DFT results

| compound | functional | energy change for attachment to the step from the lower terrace, relative to the terrace site [eV] |
|---|---|---|
| a single Sb adatom at an A step (with a square microfacet) of Al(111) | RPBE | -0.198 |
| Pd monomer at a close-packed step on Ag(100) | r2SCAN+rVV10 | -0.409 |